Computed values

- gaseous CClBr2I, name: dibromochloroiodomethane: binary-encounter-Bethe (BEB) theory on Hartree-Fock orbitals with an ωB97M-V threshold (remark: not checked against measurements) ⟨σ_ion v⟩ for Maxwellian electrons at kT_e = 2 eV 5.5e-16 m³/s, ⟨σ_ion v⟩ for Maxwellian electrons at kT_e = 3 eV 4.5e-15 m³/s, ⟨σ_ion v⟩ for Maxwellian electrons at kT_e = 5 eV 2.8e-14 m³/s, ⟨σ_ion v⟩ for Maxwellian electrons at kT_e = 10 eV 1.3e-13 m³/s
- gaseous butyrolactone, name: γ-butyrolactone: binary-encounter-Bethe (BEB) theory on Hartree-Fock orbitals with an ωB97M-V threshold (remark: not checked against measurements) ⟨σ_ion v⟩ for Maxwellian electrons at kT_e = 2 eV 1.1e-16 m³/s, ⟨σ_ion v⟩ for Maxwellian electrons at kT_e = 3 eV 1.1e-15 m³/s, ⟨σ_ion v⟩ for Maxwellian electrons at kT_e = 5 eV 9.2e-15 m³/s, ⟨σ_ion v⟩ for Maxwellian electrons at kT_e = 10 eV 5.9e-14 m³/s
- gaseous Rh(hfac)(C2H4)2, name: bis(ethylene)(hexafluoroacetylacetonato)rhodium: binary-encounter-Bethe (BEB) theory on Hartree-Fock orbitals with an ωB97M-V threshold (remark: not checked against measurements; Hartree-Fock's electronic state may differ from DFT's) ⟨σ_ion v⟩ for Maxwellian electrons at kT_e = 2 eV 5.9e-16 m³/s, ⟨σ_ion v⟩ for Maxwellian electrons at kT_e = 3 eV 4.4e-15 m³/s, ⟨σ_ion v⟩ for Maxwellian electrons at kT_e = 5 eV 2.9e-14 m³/s, ⟨σ_ion v⟩ for Maxwellian electrons at kT_e = 10 eV 1.6e-13 m³/s
- gaseous P(OMe)3, name: trimethoxyphosphine: binary-encounter-Bethe (BEB) theory on Hartree-Fock orbitals with an ωB97M-V threshold (remark: not checked against measurements) ⟨σ_ion v⟩ for Maxwellian electrons at kT_e = 2 eV 2.7e-16 m³/s, ⟨σ_ion v⟩ for Maxwellian electrons at kT_e = 3 eV 2.2e-15 m³/s, ⟨σ_ion v⟩ for Maxwellian electrons at kT_e = 5 eV 1.5e-14 m³/s, ⟨σ_ion v⟩ for Maxwellian electrons at kT_e = 10 eV 8.9e-14 m³/s
- gaseous AlCl2(NiPr2), name: dichloro(diisopropylamido)aluminium: binary-encounter-Bethe (BEB) theory on Hartree-Fock orbitals with an ωB97M-V threshold (remark: not checked against measurements) ⟨σ_ion v⟩ for Maxwellian electrons at kT_e = 2 eV 4.9e-16 m³/s, ⟨σ_ion v⟩ for Maxwellian electrons at kT_e = 3 eV 4.1e-15 m³/s, ⟨σ_ion v⟩ for Maxwellian electrons at kT_e = 5 eV 3e-14 m³/s, ⟨σ_ion v⟩ for Maxwellian electrons at kT_e = 10 eV 1.7e-13 m³/s
- gaseous ZnH(OtBu), name: (tert-butoxo)hydridozinc: binary-encounter-Bethe (BEB) theory on Hartree-Fock orbitals with an ωB97M-V threshold (remark: not checked against measurements) ⟨σ_ion v⟩ for Maxwellian electrons at kT_e = 2 eV 2.6e-16 m³/s, ⟨σ_ion v⟩ for Maxwellian electrons at kT_e = 3 eV 2.3e-15 m³/s, ⟨σ_ion v⟩ for Maxwellian electrons at kT_e = 5 eV 1.7e-14 m³/s, ⟨σ_ion v⟩ for Maxwellian electrons at kT_e = 10 eV 9.4e-14 m³/s
- gaseous GeI4, name: germanium tetraiodide: binary-encounter-Bethe (BEB) theory on Hartree-Fock orbitals with an ωB97M-V threshold (remark: not checked against measurements) ⟨σ_ion v⟩ for Maxwellian electrons at kT_e = 2 eV 1.2e-15 m³/s, ⟨σ_ion v⟩ for Maxwellian electrons at kT_e = 3 eV 8.9e-15 m³/s, ⟨σ_ion v⟩ for Maxwellian electrons at kT_e = 5 eV 5e-14 m³/s, ⟨σ_ion v⟩ for Maxwellian electrons at kT_e = 10 eV 2.1e-13 m³/s
- gaseous FeCp(CO)2, name: dicarbonyl(cyclopentadienyl)iron: binary-encounter-Bethe (BEB) theory on Hartree-Fock orbitals with an ωB97M-V threshold (remark: not checked against measurements; Hartree-Fock's electronic state may differ from DFT's) ⟨σ_ion v⟩ for Maxwellian electrons at kT_e = 2 eV 5.6e-16 m³/s, ⟨σ_ion v⟩ for Maxwellian electrons at kT_e = 3 eV 3.5e-15 m³/s, ⟨σ_ion v⟩ for Maxwellian electrons at kT_e = 5 eV 2e-14 m³/s, ⟨σ_ion v⟩ for Maxwellian electrons at kT_e = 10 eV 1.1e-13 m³/s
- gaseous IrCl4, name: iridium tetrachloride: binary-encounter-Bethe (BEB) theory on Hartree-Fock orbitals with an ωB97M-V threshold (remark: not checked against measurements; Hartree-Fock's electronic state may differ from DFT's) ⟨σ_ion v⟩ for Maxwellian electrons at kT_e = 2 eV 1.8e-16 m³/s, ⟨σ_ion v⟩ for Maxwellian electrons at kT_e = 3 eV 2e-15 m³/s, ⟨σ_ion v⟩ for Maxwellian electrons at kT_e = 5 eV 1.7e-14 m³/s, ⟨σ_ion v⟩ for Maxwellian electrons at kT_e = 10 eV 9.9e-14 m³/s
- gaseous Ge(allyl)2, name: bis(allyl)germanium: binary-encounter-Bethe (BEB) theory on Hartree-Fock orbitals with an ωB97M-V threshold (remark: not checked against measurements) ⟨σ_ion v⟩ for Maxwellian electrons at kT_e = 2 eV 1e-15 m³/s, ⟨σ_ion v⟩ for Maxwellian electrons at kT_e = 3 eV 6.3e-15 m³/s, ⟨σ_ion v⟩ for Maxwellian electrons at kT_e = 5 eV 3.2e-14 m³/s, ⟨σ_ion v⟩ for Maxwellian electrons at kT_e = 10 eV 1.5e-13 m³/s
- gaseous AlH(NMe2), name: (dimethylamido)hydridoaluminium: binary-encounter-Bethe (BEB) theory on Hartree-Fock orbitals with an ωB97M-V threshold (remark: not checked against measurements) ⟨σ_ion v⟩ for Maxwellian electrons at kT_e = 2 eV 7.7e-16 m³/s, ⟨σ_ion v⟩ for Maxwellian electrons at kT_e = 3 eV 4.2e-15 m³/s, ⟨σ_ion v⟩ for Maxwellian electrons at kT_e = 5 eV 2.1e-14 m³/s, ⟨σ_ion v⟩ for Maxwellian electrons at kT_e = 10 eV 9.1e-14 m³/s
- gaseous SiH2FCl, name: chlorofluorosilane: binary-encounter-Bethe (BEB) theory on Hartree-Fock orbitals with an ωB97M-V threshold (remark: not checked against measurements) ⟨σ_ion v⟩ for Maxwellian electrons at kT_e = 2 eV 7.1e-17 m³/s, ⟨σ_ion v⟩ for Maxwellian electrons at kT_e = 3 eV 8.2e-16 m³/s, ⟨σ_ion v⟩ for Maxwellian electrons at kT_e = 5 eV 6.9e-15 m³/s, ⟨σ_ion v⟩ for Maxwellian electrons at kT_e = 10 eV 4.3e-14 m³/s
- gaseous Nb(NtBu)(NEt2)3, name: (tert-butylimido)tris(diethylamido)niobium (TBTDEN): binary-encounter-Bethe (BEB) theory on Hartree-Fock orbitals with an ωB97M-V threshold (remark: not checked against measurements; Hartree-Fock's electronic state may differ from DFT's) ⟨σ_ion v⟩ for Maxwellian electrons at kT_e = 2 eV 1.5e-15 m³/s, ⟨σ_ion v⟩ for Maxwellian electrons at kT_e = 3 eV 1.1e-14 m³/s, ⟨σ_ion v⟩ for Maxwellian electrons at kT_e = 5 eV 6.8e-14 m³/s, ⟨σ_ion v⟩ for Maxwellian electrons at kT_e = 10 eV 3.6e-13 m³/s
- gaseous GaCl3(NMe3), name: trichloro(trimethylamine)gallium: binary-encounter-Bethe (BEB) theory on Hartree-Fock orbitals with an ωB97M-V threshold (remark: not checked against measurements) ⟨σ_ion v⟩ for Maxwellian electrons at kT_e = 2 eV 3e-16 m³/s, ⟨σ_ion v⟩ for Maxwellian electrons at kT_e = 3 eV 3e-15 m³/s, ⟨σ_ion v⟩ for Maxwellian electrons at kT_e = 5 eV 2.3e-14 m³/s, ⟨σ_ion v⟩ for Maxwellian electrons at kT_e = 10 eV 1.4e-13 m³/s
- gaseous C2H5, name: ethyl radical: binary-encounter-Bethe (BEB) theory on Hartree-Fock orbitals with an ωB97M-V threshold (remark: not checked against measurements) ⟨σ_ion v⟩ for Maxwellian electrons at kT_e = 2 eV 1.9e-16 m³/s, ⟨σ_ion v⟩ for Maxwellian electrons at kT_e = 3 eV 1.3e-15 m³/s, ⟨σ_ion v⟩ for Maxwellian electrons at kT_e = 5 eV 7.5e-15 m³/s, ⟨σ_ion v⟩ for Maxwellian electrons at kT_e = 10 eV 3.9e-14 m³/s
- gaseous ZrOF, name: fluorooxozirconium: binary-encounter-Bethe (BEB) theory on Hartree-Fock orbitals with an ωB97M-V threshold (remark: not checked against measurements; Hartree-Fock's electronic state may differ from DFT's) ⟨σ_ion v⟩ for Maxwellian electrons at kT_e = 2 eV 6.5e-16 m³/s, ⟨σ_ion v⟩ for Maxwellian electrons at kT_e = 3 eV 3.1e-15 m³/s, ⟨σ_ion v⟩ for Maxwellian electrons at kT_e = 5 eV 1.3e-14 m³/s, ⟨σ_ion v⟩ for Maxwellian electrons at kT_e = 10 eV 5.3e-14 m³/s
- gaseous Ga(O2CH)3, name: tris(formato)gallium: binary-encounter-Bethe (BEB) theory on Hartree-Fock orbitals with an ωB97M-V threshold (remark: not checked against measurements) ⟨σ_ion v⟩ for Maxwellian electrons at kT_e = 2 eV 1e-16 m³/s, ⟨σ_ion v⟩ for Maxwellian electrons at kT_e = 3 eV 1.2e-15 m³/s, ⟨σ_ion v⟩ for Maxwellian electrons at kT_e = 5 eV 1.1e-14 m³/s, ⟨σ_ion v⟩ for Maxwellian electrons at kT_e = 10 eV 7.2e-14 m³/s
- gaseous TeH(NEtMe), name: (ethylmethylamido)hydridotellurium: binary-encounter-Bethe (BEB) theory on Hartree-Fock orbitals with an ωB97M-V threshold (remark: not checked against measurements) ⟨σ_ion v⟩ for Maxwellian electrons at kT_e = 2 eV 7.8e-16 m³/s, ⟨σ_ion v⟩ for Maxwellian electrons at kT_e = 3 eV 4.9e-15 m³/s, ⟨σ_ion v⟩ for Maxwellian electrons at kT_e = 5 eV 2.6e-14 m³/s, ⟨σ_ion v⟩ for Maxwellian electrons at kT_e = 10 eV 1.2e-13 m³/s
- gaseous Hf(NMe2)2(OMe), name: bis(dimethylamido)(methoxo)hafnium: binary-encounter-Bethe (BEB) theory on Hartree-Fock orbitals with an ωB97M-V threshold (remark: not checked against measurements; Hartree-Fock's electronic state may differ from DFT's) ⟨σ_ion v⟩ for Maxwellian electrons at kT_e = 2 eV 2e-15 m³/s, ⟨σ_ion v⟩ for Maxwellian electrons at kT_e = 3 eV 9e-15 m³/s, ⟨σ_ion v⟩ for Maxwellian electrons at kT_e = 5 eV 4.1e-14 m³/s, ⟨σ_ion v⟩ for Maxwellian electrons at kT_e = 10 eV 1.8e-13 m³/s
- gaseous V(O)H3, name: trihydridooxovanadium: binary-encounter-Bethe (BEB) theory on Hartree-Fock orbitals with an ωB97M-V threshold (remark: not checked against measurements; Hartree-Fock's electronic state may differ from DFT's) ⟨σ_ion v⟩ for Maxwellian electrons at kT_e = 2 eV 7.7e-17 m³/s, ⟨σ_ion v⟩ for Maxwellian electrons at kT_e = 3 eV 8.5e-16 m³/s, ⟨σ_ion v⟩ for Maxwellian electrons at kT_e = 5 eV 6.7e-15 m³/s, ⟨σ_ion v⟩ for Maxwellian electrons at kT_e = 10 eV 3.9e-14 m³/s
- gaseous MnO(OH)2, name: dihydroxooxomanganese: binary-encounter-Bethe (BEB) theory on Hartree-Fock orbitals with an ωB97M-V threshold (remark: not checked against measurements; its ionization threshold is unsure; Hartree-Fock's electronic state may differ from DFT's) ⟨σ_ion v⟩ for Maxwellian electrons at kT_e = 2 eV 5.9e-17 m³/s, ⟨σ_ion v⟩ for Maxwellian electrons at kT_e = 3 eV 6.6e-16 m³/s, ⟨σ_ion v⟩ for Maxwellian electrons at kT_e = 5 eV 5.6e-15 m³/s, ⟨σ_ion v⟩ for Maxwellian electrons at kT_e = 10 eV 3.7e-14 m³/s
- gaseous PH2(NMe2), name: (dimethylamino)phosphine: binary-encounter-Bethe (BEB) theory on Hartree-Fock orbitals with an ωB97M-V threshold (remark: not checked against measurements) ⟨σ_ion v⟩ for Maxwellian electrons at kT_e = 2 eV 4.4e-16 m³/s, ⟨σ_ion v⟩ for Maxwellian electrons at kT_e = 3 eV 3e-15 m³/s, ⟨σ_ion v⟩ for Maxwellian electrons at kT_e = 5 eV 1.7e-14 m³/s, ⟨σ_ion v⟩ for Maxwellian electrons at kT_e = 10 eV 8.5e-14 m³/s
- gaseous Ru(allyl), name: (allyl)ruthenium: binary-encounter-Bethe (BEB) theory on Hartree-Fock orbitals with an ωB97M-V threshold (remark: not checked against measurements; Hartree-Fock's electronic state may differ from DFT's) ⟨σ_ion v⟩ for Maxwellian electrons at kT_e = 2 eV 1.1e-15 m³/s, ⟨σ_ion v⟩ for Maxwellian electrons at kT_e = 3 eV 6.2e-15 m³/s, ⟨σ_ion v⟩ for Maxwellian electrons at kT_e = 5 eV 3e-14 m³/s, ⟨σ_ion v⟩ for Maxwellian electrons at kT_e = 10 eV 1.2e-13 m³/s
- gaseous As(iPr)Cl2, name: dichloro(isopropyl)arsine: binary-encounter-Bethe (BEB) theory on Hartree-Fock orbitals with an ωB97M-V threshold (remark: not checked against measurements) ⟨σ_ion v⟩ for Maxwellian electrons at kT_e = 2 eV 3.5e-16 m³/s, ⟨σ_ion v⟩ for Maxwellian electrons at kT_e = 3 eV 3.1e-15 m³/s, ⟨σ_ion v⟩ for Maxwellian electrons at kT_e = 5 eV 2.2e-14 m³/s, ⟨σ_ion v⟩ for Maxwellian electrons at kT_e = 10 eV 1.2e-13 m³/s